Simulation summary

Q: What does HSE06+BSE give for Sr4MgO5 (I4/mmm)?
A: The E_b (lowest direct exciton) is 0.551 eV, the lowest dipole-allowed exciton energy is 4.100 eV and the index of refraction n at a wavelength of 589 nm accounting for electron-hole attraction is 1.937.

Q: What does DFT-r2SCAN give for antifluorite magnesium silicide?
A: The cell parameter a is 6.328 angstrom, the crystallographic density D_x is 2.011 g cm⁻³, the mean nearest-neighbor separation is 2.740 angstrom and the mean separation ⟨d⟩ between magnesium and its 4 closest neighbors is 2.740 angstrom.
In experiments on Mg2Si (Fm-3m), a = 6.338 Å (cubic) and the density is 1.94 g/cm³ (fluorite, 293 K).

Task: estimate the DFT-r2SCAN result for ordered GeS0.25Se0.75 (R-3m).
Answer: arithmetic mean of the Voigt and Reuss shear moduli 48.91 GPa, Hill-averaged Young's modulus 116.8 GPa, C11 124.5 GPa, C12 26.00 GPa, C13 40.92 GPa and C33 109.2 GPa

Q: What does vdW-DF2 give for Co4Ir2Ni3 (C2/m)?
A: The cell volume per atom is 12.8 A^3/atom.

Q: What does DFT-PBEsol give for Co5IrNi3 (P31m)?
A: The K_0 is 240 GPa.

Task: estimate the DFT-PBEsol result for tungsten mononitride (WN) (P-62m).
Answer: out-of-plane (c-axis) ρλ product 6.015 10⁻¹⁶ Ω m²

Task: estimate the DFT-r2SCAN result for Ti2Ta3WC3 (P3m1).
Answer: formation energy -0.65 eV atom⁻¹

Q: What does r2SCAN+D3(BJ) give for HOF (P2_12_12_1) (at 2 GPa)?
A: The cell volume per atom is 8.3 A^3/atom.

Q: What does DFT-r2SCAN give for Fr3CsPt2H4 (Amm2)?
A: The formation energy is -0.35 eV atom⁻¹.

Q: What does DFT-PBEsol give for MgCd3Hg2Te6 (P3m1) (+2.4% uniaxial strain along [1-100])?
A: The E_strain is 2.337 meV per atom and the σ (uniaxial, tension positive) is 0.926 GPa.

Task: estimate the MACE-MPA-0 (machine-learned potential) result for Ba2FeGa (R3m).
Answer: arithmetic mean of the Voigt and Reuss shear moduli 8.08 GPa, Hill-averaged Young's modulus 20.82 GPa, C11 35.30 GPa, C12 12.92 GPa, C13 7.40 GPa and C33 24.63 GPa

Task: estimate the DFT-PBEsol result for HfTiZnCu (P4mm).
Answer: C13 114.2 GPa, C33 154.1 GPa, C44 81.66 GPa, Drude ħω_p (rms average over x, y and z) 3.775 eV, Drude plasma frequency for light polarized in the basal plane 4.203 eV and free-carrier plasma energy in the c direction 2.723 eV